clean (110) facet of Mo, reaction [C8H18O3P]* + Mo(CO)6 → [C8H18O3P]Mo(CO)5* + CO at a full inhibitor layer of octylphosphonic acid (bound by OctPO3H2 → PC8H18O3* + ½ H2; 5.9 per nm²), simulation cell cross-section 1.54 nm²
functional: r²SCAN+rVV10
remark: not checked against measurements; from a constrained structure, not a true saddle
transition-state energy (relative to the separated reactants): 11.48 eV
activation barrier (from the adsorbed state): 11.86 eV

amorphous Si3N4 with 4.3 NH2 and 4.3 NH per nm², carrying the product of N-H* + MoCp2H2 → N-MoH2(C5H5)* + CpH, reaction MoH2(C5H5)* + H2 → MoH3* + CpH, simulation cell cross-section 1.16 nm²
functional: rev-vdW-DF2//r²SCAN+rVV10
remark: not checked against measurements; a lower path may exist; its edge-sharing tetrahedra may be unusually reactive; one patch of a glass that a learned potential made; the slab has a lower form
transition-state energy (relative to the separated reactants): 0.38 eV

clean (110) facet of W, reaction MoF6 → MoF5* + F* at a full inhibitor layer of ethanol (bound by EtOH → C2H5O* + ½ H2; 6.7 per nm²), simulation cell cross-section 1.48 nm²
functional: r²SCAN+rVV10
remark: not checked against measurements; from a constrained structure, not a true saddle; the top may be a constrained point on the way into the layer
transition-state energy (relative to the separated reactants): -1.25 eV
shift of the transition-state energy by the inhibitor (inhibited less uninhibited surface, each at its best site): 2.00 eV

HfO2(-111) (monoclinic, hydroxylated, terminal OH 2.3/nm², bridging OH 2.3/nm²), reaction MoO2Cl2 → MoO2Cl* + Cl* at a full inhibitor layer of (dimethylamino)trimethylsilane (bound by SiMe3(NMe2) + H* → SiC3H9* + C2H7N; 3.1 per nm²), simulation cell cross-section 1.31 nm²
functional: ωB97M-V//r²SCAN+rVV10
remark: not checked against measurements; the top may be a constrained point on the way into the layer; the top of the way in, as none of the reaction's own was located
transition-state energy (relative to the separated reactants): 0.27 eV

OH-terminated amorphous SiO2 (4.1 OH nm⁻²), reaction [C8H18O3P]* + Ru(tmm)(CO)3 → [C8H18O3P]Ru(tmm)(CO)2* + CO (Ru(tmm)(CO)3 = tricarbonyl(trimethylenemethane)ruthenium) at a full inhibitor layer of octylphosphonic acid (bound by OctPO3H2 + OH* → PC8H18O3* + H2O; 4.1 per nm²), less one molecule per cell,, simulation cell cross-section 1.45 nm²
functional: ωB97M-V//r²SCAN+rVV10
remark: not checked against measurements; an unconfirmed saddle; one patch of a glass that a learned potential made; the reference layer relaxed to a lower form; the slab has a lower form
transition-state energy (relative to the separated reactants): 1.45 eV
activation barrier (from the adsorbed state): 2.07 eV

bare TiN(100), reaction Mo(CO)6 → Mo(CO)5* + CO* at a full inhibitor layer of 2,2,6,6-tetramethyl-3,5-heptanedione (enol) (bound by Hthd → C11H19O2* + ½ H2; 1.7 per nm²), 1.78 nm² cell
functional: optB88-vdW//r²SCAN+rVV10
remark: not checked against measurements; an unconfirmed saddle
transition-state energy (relative to the separated reactants): 0.20 eV
shift of the transition-state energy by the inhibitor (inhibited less uninhibited surface, each at its best site): 1.02 eV

Ru(0001), with a quarter layer of O in hcp hollows (2×2), reaction [C6H5N]* + Hf(NMe2)4 → NMe2* + [C6H5N]Hf(NMe2)3 (Hf(NMe2)4 = tetrakis(dimethylamido)hafnium) at a full inhibitor layer of aniline (bound by aniline → C6H6N* + ½ H2; 4.0 per nm²), less one molecule per cell,, 1.76 nm² cell
functional: r²SCAN+rVV10
remark: not checked against measurements; the top may be a constrained point on the way into the layer
transition-state energy (relative to the separated reactants): 1.11 eV
activation barrier (from the adsorbed state): 2.30 eV

clean (111) facet of Cu, reaction [C4H9S]* + Ru(EtCp)(dmpd) → dmpd* + [C4H9S]Ru(EtCp) (Ru(EtCp)(dmpd) = (2,4-dimethylpentadienyl)(ethylcyclopentadienyl)ruthenium) at a full inhibitor layer of butanethiol (bound by BuSH → C4H9S* + ½ H2; 6.1 per nm²), less one molecule per cell,, simulation cell cross-section 1.48 nm²
functional: optB88-vdW//r²SCAN+rVV10
remark: not checked against measurements; an inhibitor lifts off the surface, over an unknown barrier; from a constrained structure, not a true saddle; its electronic state is in doubt
transition-state energy (relative to the separated reactants): 4.02 eV
activation barrier (from the adsorbed state): 4.86 eV

clean (0001) facet of Co, reaction Hf(NMe2)4 → Hf(NMe2)3* + NMe2* (Hf(NMe2)4 = tetrakis(dimethylamido)hafnium) at a full inhibitor layer of butanal (bound by butanal → C4H7O* + ½ H2; 6.1 per nm²), simulation cell cross-section 1.47 nm²
functional: optB88-vdW//r²SCAN+rVV10
remark: not checked against measurements; a structure isn't fully relaxed; from a constrained structure, not a true saddle
transition-state energy (relative to the separated reactants): 5.22 eV
activation barrier (from the adsorbed state): 5.99 eV

fluorine-functionalized amorphous Al2O3 at a coverage of 7.2 F/nm², reaction [C6H6N]H* + Ru(EtCp)2 → [C6H6N]Ru(EtCp)* + EtCpH (Ru(EtCp)2 = bis(ethylcyclopentadienyl)ruthenium) at a full inhibitor layer of aniline (bound by aniline → aniline*; 0.9 per nm²), simulation cell cross-section 1.11 nm²
functional: ωB97M-V//r²SCAN+rVV10
remark: not checked against measurements; an unconfirmed saddle; one patch of a glass that a learned potential made; the slab has a lower form
transition-state energy (relative to the separated reactants): 1.25 eV
activation barrier (from the adsorbed state): 2.23 eV

amorphous MoO3 with 4.1 OH per nm² (a model of molybdenum's native oxide), carrying the product of O-H* + Ru(EtCp)2 → O-Ru(EtCp)* + EtCpH, reaction Ru(EtCp)* + H2 → RuH* + EtCpH, simulation cell cross-section 1.46 nm²
functional: rev-vdW-DF2//r²SCAN+rVV10
remark: not checked against measurements; from a constrained structure, not a true saddle; one patch of a glass that a learned potential made
transition-state energy (relative to the separated reactants): -0.07 eV